Computed values

HSE06 (partly with r²SCAN force constants) + T-matrix and Boltzmann transport run on rutile GeO2, In incorporated on the Ge sublattice, defect charge -1, conc. 1E20 cm-3, w/o free-carrier scattering, directional avg. (remark: the same calculation in r2SCAN missed its lab check on dopants that give free carriers; the defect's scattering is probably a little low) finished: suppression of the phonon thermal conductivity at 300 K = 21 %, thermal resistivity increment ΔW (300 K) = 5.0 m K/kW
r²SCAN + T-matrix and Boltzmann transport run on C [Fd-3m], N on C's site, charge +1, no free-carrier scattering, 1e20 defects/cm³ (remark: this method missed its lab check on dopants that give free carriers) finished: suppression of the phonon thermal conductivity at 300 K = 22 %, thermal resistivity increment ΔW (300 K) = 0.12 m K/kW